Simulation summary

A P-site vacancy in hexagonal trilithium phosphide was studied in r2SCAN with HSE06 band edges (remark: further charges may be stable), where its emission width at 300 K (electron capture at charge +2) equals 0.34 eV.

Within r2SCAN+rVV10, monoclinic PuHF₅ [C2/c, no. 15] is found to have a layer spacing in the crystal of 3.36 Å and a shortest contact between layers of 2.59 Å.

An O-site vacancy in tetragonal CuYOSe [P4/nmm, no. 129] was studied in HSE06 hybrid DFT (remark: further charges may be stable), where its transition level above valence band (+2/+1) equals 0.89 eV, its transition level below conduction band (+2/+1) equals 1.54 eV, its transition level above valence band (+1/0) equals 1.60 eV and its transition level below conduction band (+1/0) equals 0.83 eV.

W replacing vanadium in monoclinic V₃IrO₉ [C2/c, no. 15] (8f site, fractional coordinates 0.12, 0.1, 0.18) was studied in r2SCAN with HSE06 band edges (remark: further charges may be stable), where its emission width at 300 K (hole capture at charge 0) equals 0.33 eV.

Within r2SCAN with HSE06 band edges, vanadium replacing Ga in orthorhombic GaNdBaO₄ [P2₁2₁2₁, no. 19] (remark: 4f levels left out) is found to have a transition level above valence band (+2/+1) of 2.76 eV, a transition level below conduction band (+2/+1) of 2.71 eV, a transition level above valence band (+1/0) of 3.65 eV, a transition level below conduction band (+1/0) of 1.83 eV, a transition level above valence band (0/-2) of 4.53 eV and a transition level below conduction band (0/-2) of 0.95 eV.

Hf interstitial migration in aluminium arsenide (q = +1, unpaired electrons: 3) was studied in HSE06 hybrid DFT (remark: If the spin changes on the way, to 1 unpaired electrons, the barrier in r2SCAN could be as low as 1.39 eV), where its migration barrier (in all three dimensions) equals 2.08 eV.

Within r2SCAN meta-GGA, an isolated Ba solute atom in δ-SnAu [P6₃/mmc, no. 194] (remark: it replaces Sn) is found to have a heat of solution at saturation of 1.68 eV and a change of volume of 19.7 Å³ per solute atom.

F replacing S in cubic ZnMg₃S₄ [P4̄3m, no. 215] was studied in r2SCAN with HSE06 band edges (remark: further charges may be stable), where its zero phonon line (hole capture at charge -1) equals 3.33 eV, its relaxation energy (hole capture at charge -1) equals 1.18 eV, its mean phonon energy (hole capture at charge -1) equals 28 meV, its lower bound on the Huang Rhys factor (hole capture at charge -1) equals 41.7, its classical barrier to nonradiative capture (hole capture at charge -1) equals 0.98 eV and its emission peak if radiative (hole capture at charge -1) equals 2.15 eV.